{"compound": "Ir7 Pt1", "space_group": "Fmm2", "method": "DFT (LDA)", "DOS within ~0.2 eV of EF [states/eV per atom]": 1.271}
{"compound": "Ru7Al", "space_group": "Fm-3m", "system": "+2.25% shear strain between [110] and [001]", "method": "N12", "remark": "doubtful", "DOS within ~0.2 eV of EF [states/eV per atom]": 1.193, "elastic strain energy [meV atom⁻¹]": 3.702}
{"compound": "Al1 O4 W1", "space_group": "Cmmm", "system": "+0.75% biaxial strain in the (001) plane", "method": "r²SCAN-L", "DOS within ~0.2 eV of EF [states/eV per atom]": 0.178, "elastic strain energy [meV atom⁻¹]": 1.535, "avg. in-plane stress (+ = tension) [GPa]": 3.820}
{"compound": "Mn3NbFe2", "space_group": "P4/mmm", "method": "r²SCAN+rVV10", "DOS within ~0.2 eV of EF [states/eV per atom]": 1.027, "spin polarization near the Fermi level [%]": -61.13, "largest local magnetic moment (spin contribution) [Bohr magnetons]": 3.424}
{"compound": "C1 Mo3 Si1", "space_group": "Cmcm", "method": "optB88-vdW", "DOS within ~0.2 eV of EF [states/eV per atom]": 0.687}
{"compound": "Mn1 Se3 V1", "space_group": "P2_1/m", "system": "+2.25% biaxial strain in the (001) plane, other dimensions held", "method": "hybrid DFT (HSE06)", "DOS within ~0.2 eV of EF [states/eV per atom]": 0.109, "largest local magnetic moment (spin contribution) [Bohr magnetons]": 4.077}
{"compound": "Ba1 Ga5 Ir2", "space_group": "Immm", "method": "hybrid DFT (HSE06)", "DOS within ~0.2 eV of EF [states/eV per atom]": 0.340}
{"compound": "Cr2 Ge1 Mo1", "space_group": "Ama2", "method": "WC", "DOS within ~0.2 eV of EF [states/eV per atom]": 0.716}